Calculated properties

According to r2SCAN with HSE06 band edges, an AlLu/Al2O3 stack (remark: a learned potential made the glass; doubtful) has a p-type SBH of 4.826 eV.
According to r2SCAN+rVV10 with HSE06 band edges, the 3C-Ag(100)/monoclinic Bi2O3(010) interface (remark: this method failed a lab check: a barrier's change between two metals on one substrate) has a p-type SBH of 2.19 eV.
According to r2SCAN with HSE06 band edges, a Cd3Hf/ZrO2 stack (remark: a learned potential made the glass; doubtful) has a p-type SBH of 4.119 eV.
According to r2SCAN with HSE06 band edges, a crystalline RhRu/Al2O3 stack (remark: a learned potential made the glass; doubtful) has a p-type SBH of 3.58 eV.
At the r2SCAN with HSE06 band edges level, crystalline Hf3W on amorphous ZrO2 with 2 O/nm² between them (remark: a learned potential made the glass; doubtful) shows a p-type SBH of 4.324 eV.
At the r2SCAN+rVV10 with HSE06 band edges level, P63/mmc C(0001) on Pm-3m CsPbF3(110) (remark: this method failed a lab check: a barrier's change between two metals on one substrate) shows a p-type SBH of 0.52 eV.
At the r2SCAN with hybrid band edges level, Al0.8Si0.2O1.6/4H-SiC (remark: a learned potential made the glass) shows a valence band offset (VBO, barrier for holes) of 3.098 eV.
At the r2SCAN with HSE06 band edges level, crystalline W3Ta on amorphous Al2O3 with 4.5 O/nm² between them (remark: a learned potential made the glass; doubtful) shows a p-type SBH of 3.707 eV.